Formula; Method; Remark; ΔE_seg (reference: same defect in bulk TiN, negative = segregation favored) [eV]
diffusion of the pair of substitutional Al and a vacancy on Ti sites along the Σ5 (310)[001] symmetric tilt grain boundary in rock-salt TiN; DFT (PBEsol); not checked against measurements; -0.24